Calculated properties

Compound & Space group & System & Theory & Remark & Result \\
\hline
otherwise H-covered Si(110) & - & band of the Si-H stretch of SiH bonded to three Si (4 modes per cell) at the reacting site after the step SnCl4(g) → SnCl3* + Cl* (at two bonded surface atoms (bare Si and bare Si)), 1.3 nm² cell & DFT (PBEsol) & not checked against measurements; the product may have lower forms & infrared intensity (per cell, field normal to the surface) 8.0 km/mol \\
a-InGaZnO₄ obtained at a quenching rate of 3 K ps⁻¹ & - & In atom (neighbours O at 2.19, 2.20, 2.20, 2.29 and 2.63 Å; H at 1.76 Å; nearest metal Zn at 3.03 Å; 1.76 Å from the defect) at an O vacancy holding two H (charge 0; as two H on metals; the missing O was bonded to 2 In and 2 Zn; nearest metals In at 2.0 Å, Zn at 2.0 Å, Zn at 2.2 Å, In at 2.7 Å and Ga at 3.3 Å) & HSE06 ΔSCF on r²SCAN geometries & not checked against measurements; a learned potential made the glass & core-level In 3d binding-energy shift (relative to its element's mean in the defect-free film) 0.47 eV \\
monoclinic O₂Zr & - & C_O-C_O complex, charge -1, spin 1/2, on the O site with 4 Zr at a mean 2.21 Å and the O site with 3 Zr at a mean 2.09 Å, about C1 symmetry, nucleus: Zr with 6 O at 2.08 to 2.29 Å and 1 C at 2.38 Å, 3.72 Å from the atom with the most spin & DD-PBE0 on HSE06 geometries & not checked against measurements; this charge is never the stable one & quadrupole coupling eQVzz/h of ⁹¹Zr -33.5 MHz \\
Si–N bond-breaking reaction of Si(NHSiH₃)₂F-NHSiH₃ (a cluster representing silicon nitride) with HF and H₃PO₄ in water & - & 3 further explicit waters, etchant at 1 mol/L, its parts already together, associative path & PBE0-D3(BJ)/SMD//B3LYP-D4 & this method missed its lab check; another of the molecules may react from a side branch more easily; rough, as its top isn't a saddle; ωB97M-V's Si-N barriers are far below those from measured etch rates & Gibbs energy barrier at 25 °C (largest rise from the reactants or any minimum reached first) 39.3 kJ/mol; log10 of the Eyring rate per bond in s⁻¹ (25 °C, 1 mol/L of preassociated etchant) 5.9 \\
amorphous 5:1:6 indium-gallium-zinc oxide & - & O atom (bonded to 1 In and 2 Zn; 2.79 Å from the defect) at an O vacancy (charge +2; the missing O was bonded to 3 In and 1 Ga; nearest metals In at 2.4 Å, In at 2.5 Å, Ga at 2.6 Å, In at 2.8 Å and Zn at 3.4 Å) & HSE06 on r²SCAN geometries & such values missed their lab check; a learned potential made the glass & quadrupole coupling C_Q of ¹⁷O 4.46 MHz \\
Ni₂Si & Pnma, no. 62 & migration of the In interstitial, axes b < a < c & DFT (r2SCAN) & - & Bader charge of In (at the transition state) 0.48 e; magnetic moment of In (at the transition state) 0 μB; relaxation volume (at the transition state) 32.7 Å³; shortest In-Ni distance (at the transition state) 2.35 Å; shortest In-Si distance (at the transition state) 2.49 Å \\
a-HfO₂-coated a-Al₂O₃ & - & O atom (bonded to 3 Al at 1.80 to 1.82 Å; 2.4 Å from the defect's centre; 3.9 Å into the amorphous Al2O3 from the other interface) at an O vacancy (charge 0; 5.1 Å into the amorphous Al2O3 from the interface) in a stack & PBEsol ΔSCF on HSE06 geometries & atoms' shifts narrowly missed their lab check; one small model of the interface & core-level O 1s binding-energy shift (relative to the mean line inside the amorphous Al2O3 without the defect) 0.01 eV; initial-state part of the O 1s shift (relative to the mean line inside the amorphous Al2O3 without the defect) 0.01 eV; final-state (screening) part of the O 1s shift (relative to the mean line inside the amorphous Al2O3 without the defect) 0.00 eV \\
Al(C₂H₅)₃_ad on the RhAl(110) facet terminated by both Al and Rh and already bearing Cl adatoms at an areal density of 5.9 nm⁻² & - & 1.01 nm² cell & rev-vdW-DF2 & this method missed its lab check on clean surfaces; the layer rearranges into a higher form than its reference, and a lower one may exist; it may split as it lands & adsorption energy (negative if bound) -1.06 eV \\
gaseous AlBr3(NCMe) & - & name: (acetonitrile)tribromoaluminium & binary-encounter-Bethe (BEB) theory on G0W0 levels//ωB97X-D3(BJ) & not checked against measurements & electron-impact ionization rate coefficient (Maxwellian electrons, kT = 2 eV) 8.6e-16 m³/s; electron-impact ionization rate coefficient (Maxwellian electrons, kT = 3 eV) 6.6e-15 m³/s; electron-impact ionization rate coefficient (Maxwellian electrons, kT = 5 eV) 3.9e-14 m³/s; electron-impact ionization rate coefficient (Maxwellian electrons, kT = 10 eV) 1.8e-13 m³/s \\
non-centrosymmetric orthorhombic Pca21 Hf₀.₅Zr₀.₅O₂ co-substituted with N on 1.56% of the anion positions and F on 1.56% of the anion positions & - & stress-free, one quasi-random Hf16Zr16O62NF cell, uniform polarization reversal with the polar and spacer layers swapping roles & HSE06 on r²SCAN+rVV10 geometries & another path to the same state is lower & calculated band gap (at the transition state) 5.50 eV \\
gaseous MnCp2 & - & name: bis(cyclopentadienyl)manganese & binary-encounter-Bethe (BEB) theory on Hartree-Fock orbitals with an ωB97M-V threshold & not checked against measurements; its ionization threshold is unsure; a ground state's spin is unsure & electron-impact ionization rate coefficient (Maxwellian electrons, kT = 2 eV) 1.1e-15 m³/s; electron-impact ionization rate coefficient (Maxwellian electrons, kT = 3 eV) 6.8e-15 m³/s; electron-impact ionization rate coefficient (Maxwellian electrons, kT = 5 eV) 3.7e-14 m³/s; electron-impact ionization rate coefficient (Maxwellian electrons, kT = 10 eV) 1.7e-13 m³/s \\
Sc-doped antipolar orthorhombic Pbca HfO₂ with 6.25% Sc on the cation sites and 1.56% charge-compensating O vacancies on the O sites & - & clamped to the polar phase's (001) plane at -2% biaxial strain, in its own lowest orientation, one quasi-random Hf30Sc2O63 cell & DFT (PBEsol) & not checked against measurements & shortest edge of the pseudocubic cell 4.917 Å; middle edge of the pseudocubic cell 5.117 Å; longest edge of the pseudocubic cell 5.223 Å \\
Zr & P6₃/mmc, no. 194 & vacancy-mediated Be diffusion, on Zr's site, paired with a vacancy of Zr & optB86b-vdW on r²SCAN geometries & the same calculation in r2SCAN missed its lab check on differences between solutes & activation energy of diffusion with equilibrium vacancies 3.09 eV; activation energy of diffusion at a fixed vacancy concentration 0.93 eV \\
HfN & Fm3̄m, no. 225 & freestanding 0.48 nm thick membrane with (110) surface orientation, made, 3 atomic layers, 300 K, current along [1-10] & PBEsol on rescaled r²SCAN geometries & not checked against measurements & ballistic conductance per width (Fermi level shifted by -0.2 eV) 6.21 G₀/nm; ballistic conductance per width (Fermi level shifted by -0.1 eV) 6.72 G₀/nm; ballistic conductance per width (Fermi level shifted by +0.1 eV) 7.00 G₀/nm; ballistic conductance per width (Fermi level shifted by +0.2 eV) 6.53 G₀/nm \\
excess nitrogen atom in a-Mo₂C & - & mean over cells, without zero-point energy & PBEsol on rescaled r²SCAN geometries & not checked against measurements; a saddle's energy may be too low, if the glass itself settled; a cell of the glass isn't fully settled; the settled glass's own saddles weren't calculated, which makes the barrier unsure; for H in metallic glasses such barriers are mostly above the measured ones; a learned potential made the glass & activation energy of permeation (per atom, from N2 gas) 1.08 eV \\
cubic O₃Sc₂ & Ia3̄, no. 206 & Zr_Sc-V_O complex, in its lowest form at each charge & DD-r²SCAN & not checked against measurements & relaxation volume (charge -1, Fermi level at the valence band top) 4.0 Å³; relaxation volume (charge -1, Fermi level at the conduction band bottom) 2.6 Å³; slope of the formation energy with tensile biaxial strain in the (001) plane (charge -1, Fermi level at the valence band top, minimum over orientations) -75 meV/%; slope of the formation energy with tensile biaxial strain in the (001) plane (charge -1, Fermi level at the valence band top, maximum over orientations) -16 meV/%; slope of the formation energy with tensile strain under uniaxial stress along [110] (charge -1, Fermi level at the valence band top, minimum over orientations) -42 meV/%; slope of the formation energy with tensile strain under uniaxial stress along [110] (charge -1, Fermi level at the valence band top, maximum over orientations) -7 meV/% \\